crystal & symmetry & method & average volume per atom [Å3/atom] \\
\hline
SrCa$_2$O$_3$ & P$\bar{3}$m1 & DFT-r2SCAN & 15.0 \\
ScRuNiIn & F$\bar{4}$3m & DFT-PBEsol & 15.5 \\
Ti3Sn & Cmcm & MACE-MPA-0 (machine-learned potential) & 17.9 \\
ZrGa$_2$Al$_3$ & P$\bar{4}$m2 & SevenNet-0 (machine-learned potential) & 18.1 \\